DFT results

Q: What does M06-SX give for AlB2-type calcium disilicide?
A: The mean density of states in a window of roughly ±0.2 eV centred on EF is 0.365 states/eV per atom and the mean carrier speed at the Fermi energy is 9.532 10⁵ m/s.

Task: estimate the MS2 result for intermetallic CuIrNi2Al4 (Pmm2, No. 25) (remark: doubtful: the k-mesh, or the interpolation on it, may be too coarse).
Answer: mean density of states in a window of roughly ±0.2 eV centred on EF 0.281 states/eV per atom

Q: What does HSE12 give for ZnPt2Si2 (zinc platinum silicide) (C2/m, No. 12)?
A: The mean density of states in a window of roughly ±0.2 eV centred on EF is 0.202 states/eV per atom.

Q: What does r²SCAN give for TaTi3Si4 (Pmm2)?
A: The mean density of states in a window of roughly ±0.2 eV centred on EF is 0.418 states/eV per atom.

Task: estimate the MS-PBEl result for tungsten disulphide (P63mc, No. 186) (at the lattice parameters of SnS2).
Answer: mean density of states in a window of roughly ±0.2 eV centred on EF 0.762 states/eV per atom

Q: What does HSE give for intermetallic IrCu2 (C2/m, No. 12)?
A: The mean density of states in a window of roughly ±0.2 eV centred on EF is 0.622 states/eV per atom.

Q: What does DFT-LDA give for HfCuSi2 (hafnium copper silicide) (P4/nmm, No. 129) (under biaxial strain of -1.2% in the (001) plane)?
A: The mean density of states in a window of roughly ±0.2 eV centred on EF is 0.371 states/eV per atom.

Q: What does GGA-PBEsol give for intermetallic LaTiPd2 (P4/mmm, No. 123) (at the lattice parameters of LaScPd2)?
A: The mean density of states in a window of roughly ±0.2 eV centred on EF is 1.165 states/eV per atom, the isotropically averaged Drude plasma energy is 4.561 eV, the Drude ħω_p (ab-plane component) is 4.985 eV, the Drude ħω_p (c-axis component) is 3.566 eV, the (ρλ)_avg over directions is 9.720 10⁻¹⁶ Ω m² and the basal-plane resistivity scaling figure of merit (ρ0λ) is 8.554 10⁻¹⁶ Ω m².

Task: estimate the rVV10 result for intermetallic La2NiZn (Amm2, No. 38).
Answer: mean density of states in a window of roughly ±0.2 eV centred on EF 1.073 states/eV per atom and mean carrier speed at the Fermi energy 2.304 10⁵ m/s

Task: estimate the GGA-PBEsol result for NbPt (Amm2).
Answer: mean density of states in a window of roughly ±0.2 eV centred on EF 1.096 states/eV per atom, polycrystalline shear modulus in the Voigt-Reuss-Hill approximation 77.05 GPa, modulus of elasticity (Hill average) 208.0 GPa, VRH Poisson's ratio 0.349, aggregate compressional wave velocity VP 4.740 km/s and transverse acoustic velocity vT in polycrystalline form 2.280 km/s

Task: estimate the HSE result for Hg2MgSSe2 (Immm, No. 71).
Answer: mean density of states in a window of roughly ±0.2 eV centred on EF 0.191 states/eV per atom

Q: What does optB88-vdW give for Mn5Si (manganese silicide) (R32, No. 155) (remark: doubtful: the cell isn't fully relaxed)?
A: The mean density of states in a window of roughly ±0.2 eV centred on EF is 1.442 states/eV per atom, the spin polarization near EF is 17.90 % and the highest spin moment of any atom is 0.646 μ_B.

Task: estimate the DFT-LDA result for intermetallic PdAg5 (Cmmm, No. 65) (under biaxial strain of +1.6% in the (100) plane).
Answer: mean density of states in a window of roughly ±0.2 eV centred on EF 0.285 states/eV per atom

Task: estimate the HISS result for TiWP2 (titanium tungsten phosphide) (P-3m1, No. 164).
Answer: mean density of states in a window of roughly ±0.2 eV centred on EF 0.266 states/eV per atom and mean carrier speed at the Fermi energy 4.731 10⁵ m/s

Task: estimate the r²SCAN result for intermetallic Au3Cu (Pm-3m, No. 221) (under biaxial strain of +2% in the (110) plane) (remark: doubtful: the k-mesh, or the interpolation on it, may be too coarse).
Answer: mean density of states in a window of roughly ±0.2 eV centred on EF 0.316 states/eV per atom and mean carrier speed at the Fermi energy 9.149 10⁵ m/s

Task: estimate the OFR2 result for Ti2WC2 (titanium tungsten carbide) (R3m, No. 160).
Answer: mean density of states in a window of roughly ±0.2 eV centred on EF 0.251 states/eV per atom

Task: estimate the DFT-LDA result for ZnAg (I41/amd).
Answer: mean density of states in a window of roughly ±0.2 eV centred on EF 0.180 states/eV per atom and mean carrier speed at the Fermi energy 12.72 10⁵ m/s

Task: estimate the r²SCAN result for Nb2MoSi6 (niobium molybdenum silicide) (C222, No. 21).
Answer: mean density of states in a window of roughly ±0.2 eV centred on EF 0.301 states/eV per atom, polycrystalline shear modulus in the Voigt-Reuss-Hill approximation 157.1 GPa, modulus of elasticity (Hill average) 371.4 GPa, VRH Poisson's ratio 0.182, aggregate compressional wave velocity VP 8.292 km/s and transverse acoustic velocity vT in polycrystalline form 5.168 km/s

Q: What does SCAN+rVV10 give for intermetallic ScIr2Ga (Fm-3m, No. 225) (under biaxial strain of -1% in the (110) plane)?
A: The mean density of states in a window of roughly ±0.2 eV centred on EF is 0.075 states/eV per atom, the strain energy is 3.883 meV/atom and the direction-averaged in-plane stress σip (positive for tension) is -4.657 GPa.

Task: estimate the DFT-LDA result for Sn2TiSe4S2 (C2/m).
Answer: mean density of states in a window of roughly ±0.2 eV centred on EF 0.231 states/eV per atom

Task: estimate the HSE result for NbCu (P4/mmm).
Answer: mean density of states in a window of roughly ±0.2 eV centred on EF 0.744 states/eV per atom and mean carrier speed at the Fermi energy 5.446 10⁵ m/s

Q: What does r2SCAN+rVV10 give for ScGeSbTe4 (R3m, No. 160) (under biaxial strain of -1.5% in the (0001) plane)?
A: The mean density of states in a window of roughly ±0.2 eV centred on EF is 0.108 states/eV per atom, the strain energy is 3.443 meV/atom and the direction-averaged in-plane stress σip (positive for tension) is -1.225 GPa.

Q: What does HSE give for Ni5GeAs (P4/mmm)?
A: The mean density of states in a window of roughly ±0.2 eV centred on EF is 0.372 states/eV per atom.

Task: estimate the revTPSS result for CaAuSb (calcium gold antimonide) (P63mc, No. 186) ([1-100] axis strained uniaxially by +1.2%).
Answer: mean density of states in a window of roughly ±0.2 eV centred on EF 0.088 states/eV per atom

Task: estimate the vdW-DF2 result for Mg2LaZn2 (I4/mmm) (-2% biaxial strain in the (110) plane).
Answer: mean density of states in a window of roughly ±0.2 eV centred on EF 0.916 states/eV per atom, strain energy 5.436 meV/atom and direction-averaged in-plane stress σip (positive for tension) -1.720 GPa

Task: estimate the GGA-PBEsol result for MoSi (molybdenum silicide) (P4/nmm, No. 129) (at the lattice parameters of MoAl).
Answer: mean density of states in a window of roughly ±0.2 eV centred on EF 0.319 states/eV per atom and mean carrier speed at the Fermi energy 3.952 10⁵ m/s

Q: What does HSE give for PdAuSb2 (palladium gold antimonide) (P-3m1, No. 164)?
A: The mean density of states in a window of roughly ±0.2 eV centred on EF is 0.332 states/eV per atom and the mean carrier speed at the Fermi energy is 8.418 10⁵ m/s.

Task: estimate the HSE result for intermetallic NbRu2 (I4/mmm, No. 139).
Answer: mean density of states in a window of roughly ±0.2 eV centred on EF 0.513 states/eV per atom and mean carrier speed at the Fermi energy 5.757 10⁵ m/s

Q: What does optPBE-vdW give for intermetallic NbAgCo4 (F-43m, No. 216) (at the lattice parameters of NbAgCu4)?
A: The mean density of states in a window of roughly ±0.2 eV centred on EF is 1.519 states/eV per atom, the spin polarization near EF is -64.02 % and the highest spin moment of any atom is 1.274 μ_B.

Task: estimate the GGA-PBEsol result for intermetallic Zr2MoAu (Fm-3m, No. 225).
Answer: mean density of states in a window of roughly ±0.2 eV centred on EF 0.787 states/eV per atom and mean carrier speed at the Fermi energy 4.060 10⁵ m/s

Task: estimate the HSE result for Ti3Zr3Ge2As (P-62m, No. 189).
Answer: mean density of states in a window of roughly ±0.2 eV centred on EF 0.244 states/eV per atom

Q: What does GGA-PBEsol give for NbAsP (P4/nmm, No. 129)?
A: The mean density of states in a window of roughly ±0.2 eV centred on EF is 0.411 states/eV per atom, the polycrystalline shear modulus in the Voigt-Reuss-Hill approximation is 71.09 GPa, the modulus of elasticity (Hill average) is 184.8 GPa, the stiffness matrix element C11 is 198.6 GPa, the stiffness matrix element C12 is 132.4 GPa and the stiffness matrix element C13 is 109.0 GPa.